DFT results

formula  system  functional  remark  result
low-density amorphous InGaZnO4 (4.75 g/cm³)  Ga atom (neighbours O at 1.83, 1.86, 1.89 and 1.91 Å; nearest metal In at 3.10 Å; 3.9 Å from the defect) at an O vacancy (charge +2; the missing O was bonded to 2 In and 1 Ga; nearest metals Ga at 2.0 Å, In at 2.4 Å, Zn at 2.8 Å, Ga at 2.8 Å and In at 2.8 Å)  HSE06 on r2SCAN geometries  such values missed their lab check; a learned potential made the glass; includes a lasting rearrangement of the glass  quadrupole coupling C_Q of ⁷¹Ga 15.0 MHz; field-gradient asymmetry η 0.35
amorphous SiO2 with 4.1 OH per nm²  band of the bend of OH bonded to Si (mixed with the Si-O stretch of OH bonded to Si; motion of the slab's own bonds; the lower in wavenumber of 2 such; one mode per cell) at the reacting site before the step O-H* + SiHCl3 → O-SiHCl2* + HCl, 1.5 nm² cell  rev-vdW-DF2  not checked against measurements; one small patch, and a learned potential made the glass; less sure, as it couples to atoms that were held  infrared intensity (per cell, field normal to the surface) 20 km/mol
a free-standing (001) film of 4 cation layers cut from polar orthorhombic (Pca21) HfO2  polar axis c, with 2 × (O replaced by 2 F) on each face per 26 Å² cell, faces named by its polarization as cut  one-shot HSE06 on r2SCAN+rVV10 orbitals and geometries  not checked against measurements; the film left that phase as it relaxed, and what it became depends on the search; the k-mesh can miss a band edge  ionisation energy (polarization's positive face) 8.52 eV; ionisation energy (polarization's negative face) 8.52 eV; electron affinity (polarization's positive face) 2.35 eV; electron affinity (polarization's negative face) 2.35 eV; theoretical band gap (counting any surface states) 6.2 eV
Si(111), with one CH3 on each top Si atom  etch step (*Si)3Si(CH3) + HF(g) → (*Si)2SiF(CH3) + *SiH (HF breaking the Si-Si back bond), 1.15 nm² cell  rev-vdW-DF2//r2SCAN+rVV10  r2SCAN+rVV10 missed its lab check on barriers; a lower path may exist  activation barrier (from the adsorbed state) 2.21 eV; transition-state energy (relative to the separated reactants) 2.08 eV; reverse barrier 1.91 eV